First-principles data

1. Ni6TaSb [P4/mmm]: DFT (PBEsol) lowest optical phonon at the zone centre (negative if imaginary) 108.5 cm⁻¹
2. SnY2MgO6 [P-6m2]: DFT (PBEsol) calculated band gap 1.14 eV